crystal	system	method	remark	result
the aqueous cleavage of the Cd-Te bond of Cd(OH)(H2O)2-TeH (a cluster model of CdTe) by OH⁻	3 further explicit waters, etchant at 1 mol/L, hydrolysis	ωB97M-V/SMD//B3LYP-D4	this method missed its lab check; the metal has fewer neighbors than in many solids, so may react far more easily than its film; the metal may hold too few waters; ωB97M-V's barriers on metals are below measured ones	ΔG‡(25 °C, largest rise from reactants or any earlier minimum) 56.0 kJ mol⁻¹; common logarithm of the transition-state theory (TST) rate per bond per second in 1 molar etchant at 25 °C 3.0
the aqueous cleavage of the Al-N bond of AlF2(H2O)-NHAl(OH)2(H2O) (a cluster model of AlN) by H2O2 (keeping its O-O bond)	3 further explicit waters, etchant at 1 mol/L, an alternative to the lowest path found, a path on which the metal first binds the new group	LC-ωPBE-D3(BJ)/SMD//B3LYP-D4	this method missed its lab check; rough, as a constrained structure stands in for a saddle; the metal has fewer neighbors than in many solids, so may react far more easily than its film; the metal may hold too few waters; ωB97M-V's barriers on metals are below measured ones; forms with a further bridge, which can be much lower, were left out	ΔG‡(25 °C, largest rise from reactants or any earlier minimum) 67.2 kJ mol⁻¹
aqueous-phase Si–Si bond scission in the SiH2(OH)-SiH3 cluster model of Si through acid hydrolysis by H3O⁺	3 further explicit waters, etchant at 1 mol/L, direct path with no adduct	LC-ωPBE-D3(BJ)/SMD//B3LYP-D4	this method missed its lab check; probably too high, as the hydronium must stay beside the bond	ΔG‡(25 °C, largest rise from reactants or any earlier minimum) 168.4 kJ mol⁻¹; common logarithm of the transition-state theory (TST) rate per bond per second in 1 molar etchant at 25 °C -16.7
reaction of HF(aq) with the low-k SiOCH model cluster Si(CH3)(OH)2-CH3 that cleaves the Si–C bond	3 further explicit waters, etchant at 1 mol/L, a second alternative to the lowest path found, direct path with no adduct	r2SCAN-D4/SMD//B3LYP-D4	this method missed its lab check	ΔG‡(25 °C, largest rise from reactants or any earlier minimum) 155.6 kJ mol⁻¹
the aqueous cleavage of the Si-O bond of Si(OSiH3)3-OH (a cluster model of SiO2) by NH3	3 further explicit waters, etchant at 1 mol/L, an alternative to the lowest path found, associative path	ωB97M-V/C-PCM//B3LYP-D4	this method missed its lab check	ΔG‡(25 °C, largest rise from reactants or any earlier minimum) 142.7 kJ mol⁻¹
Si-N bond cleavage in Si(NH2)(OH)2-N(SiH3)2 (silicon nitride cluster model) by HO2⁻ in water, O-O bond of HO2⁻ retained	3 further explicit waters, etchant at 1 mol/L, associative path	ωB97M-V/SMD//B3LYP-D4	this method missed its lab check; ωB97M-V's Si-N barriers are far below those from measured etch rates	ΔG‡(25 °C, largest rise from reactants or any earlier minimum) 53.9 kJ mol⁻¹; common logarithm of the transition-state theory (TST) rate per bond per second in 1 molar etchant at 25 °C 3.3; Eyring log(k2/M⁻¹ s⁻¹) per bond at 25 °C and infinite dilution 5.4
H3PO4-induced splitting of Si(OH)3-OSiH3 (SiO2 model cluster) at its Si–O bond under aqueous conditions	4 further explicit waters, etchant at 1 mol/L, associative path	ωB97M-V/SMD//B3LYP-D4	this method missed its lab check	ΔG‡(25 °C, largest rise from reactants or any earlier minimum) 72.1 kJ mol⁻¹; common logarithm of the transition-state theory (TST) rate per bond per second in 1 molar etchant at 25 °C 0.2; Eyring log(k2/M⁻¹ s⁻¹) per bond at 25 °C and infinite dilution 0.2
breaking of the Nb-O bond in a cluster model of Nb2O5, NbO(OH)2-ONbO(OH)2, by aqueous H2O2 along a pathway that preserves the latter's O-O bond	3 further explicit waters, etchant at 1 mol/L, a path on which the metal first binds the new group	PBE0-D3(BJ)/SMD//B3LYP-D4	this method missed its lab check; another path, with a much lower barrier, may be taken instead; rough, as its top isn't a saddle; the metal has fewer neighbors than in many solids, so may react far more easily than its film; the metal may hold too few waters; ωB97M-V's barriers on metals are below measured ones; forms with a further bridge, which can be much lower, were left out	ΔG‡(25 °C, largest rise from reactants or any earlier minimum) 31.4 kJ mol⁻¹; common logarithm of the transition-state theory (TST) rate per bond per second in 1 molar etchant at 25 °C 7.3
the aqueous cleavage of the Ti-O bond of Ti(OH)3-OTi(OH)3 (a cluster model of TiO2) by H2O2 (keeping its O-O bond)	3 further explicit waters, etchant at 1 mol/L, an alternative to the lowest path found, a path on which the metal first binds the new group	r2SCAN-D4/SMD//B3LYP-D4	this method missed its lab check; the metal has fewer neighbors than in many solids, so may react far more easily than its film; the metal may hold too few waters; ωB97M-V's barriers on metals are below measured ones; forms with a further bridge, which can be much lower, were left out	ΔG‡(25 °C, largest rise from reactants or any earlier minimum) 37.3 kJ mol⁻¹
the aqueous cleavage of the Si-N bond of Si(NHSiH3)(NH2)2-NH2 (a cluster model of silicon nitride) by HF with HCl	3 further explicit waters, etchant at 1 mol/L, its parts already together, an alternative to the lowest path found, associative path	r2SCAN-D4/SMD//B3LYP-D4	this method missed its lab check; ωB97M-V's Si-N barriers are far below those from measured etch rates	ΔG‡(25 °C, largest rise from reactants or any earlier minimum) 31.9 kJ mol⁻¹
nucleophilic cleavage of the Si–O bond of SiF3–OHf(OH)3, a molecular model of hafnium silicate, by the F⁻ ion in water	3 further explicit waters, etchant at 1 mol/L, associative path	ωB97M-V/C-PCM//B3LYP-D4	this method missed its lab check; the metal has fewer neighbors than in many solids, so may react far more easily than its film; the metal may hold too few waters; forms with a further bridge, which can be much lower, were left out	ΔG‡(25 °C, largest rise from reactants or any earlier minimum) 44.9 kJ mol⁻¹; common logarithm of the transition-state theory (TST) rate per bond per second in 1 molar etchant at 25 °C 4.9
NH3-mediated hydrolytic Ge–Ge scission of Ge(GeH3)3-GeH3, a cluster model for germanium, in water	3 further explicit waters, etchant at 1 mol/L, direct path with no adduct	r2SCAN-D4/SMD//B3LYP-D4	this method missed its lab check; ωB97M-V's barriers for Ge and SiGe are far above those from measured etch rates	ΔG‡(25 °C, largest rise from reactants or any earlier minimum) 128.0 kJ mol⁻¹; common logarithm of the transition-state theory (TST) rate per bond per second in 1 molar etchant at 25 °C -9.6
Si-Si bond cleavage in SiH2(SiH3)-SiH3 (a cluster model of silicon) by F⁻ in aqueous solution	4 further explicit waters, etchant at 1 mol/L, associative path	r2SCAN-D4/SMD//B3LYP-D4	this method missed its lab check	ΔG‡(25 °C, largest rise from reactants or any earlier minimum) 112.4 kJ mol⁻¹; common logarithm of the transition-state theory (TST) rate per bond per second in 1 molar etchant at 25 °C -6.9
the aqueous cleavage of the Ge-Ge bond of Ge(GeH3)(OH)2-GeH3 (a cluster model of germanium) by F⁻	4 further explicit waters, etchant at 1 mol/L, an alternative to the lowest path found, direct path with no adduct	r2SCAN-D4/SMD//B3LYP-D4	this method missed its lab check; ωB97M-V's barriers for Ge and SiGe are far above those from measured etch rates	ΔG‡(25 °C, largest rise from reactants or any earlier minimum) 100.3 kJ mol⁻¹
aqueous-phase oxidation of the silicon–germanium bond in SiH(OH)2-GeH3 (a model cluster for SiGe) using H2O2 as the oxidant along with HF	3 further explicit waters, etchant at 1 mol/L, its parts already together, multistep oxidation	LC-ωPBE-D3(BJ)/SMD//B3LYP-D4	this method missed its lab check; ωB97M-V's barriers for Ge and SiGe are far above those from measured etch rates	ΔG‡(25 °C, largest rise from reactants or any earlier minimum) 102.2 kJ mol⁻¹; log10(k_Eyring/s⁻¹) per bond at 25 °C with 1 mol/L pre-associated etchant -5.1
the aqueous cleavage of the Si-N bond of Si(NHSiH3)(OH)2-NHSiH3 (a cluster model of silicon nitride) by HF with H3O⁺	3 further explicit waters, etchant at 1 mol/L, its parts already together, associative path	r2SCAN-D4/SMD//B3LYP-D4	this method missed its lab check; rough, as its top isn't a saddle; ωB97M-V's Si-N barriers are far below those from measured etch rates	ΔG‡(25 °C, largest rise from reactants or any earlier minimum) 28.6 kJ mol⁻¹; log10(k_Eyring/s⁻¹) per bond at 25 °C with 1 mol/L pre-associated etchant 7.8